Crystal & System & Method & Remark & Silicon 2p3/2 ionisation energy referred to the adsorbate-free surface's vacuum level after calibration against a single measured line [eV] & ΔE$_{B}$(Si 2p3/2) relative to the substrate line [eV] \\
\hline
Si(100)-(2×1), with one Cl on each dimer atom & surface Si atom (bonded to Cl and 2 Si, and to O of the adsorbate; 1.9 Å below the adsorbate-free surface's top heavy atom) beside reacted butanal (inserted into a surface Si-Si bond), coverage 0.85 per nm² & HSE06 ΔSCF on r2SCAN+rVV10 geometries & other products may be lower & 106.53 & 1.46 \\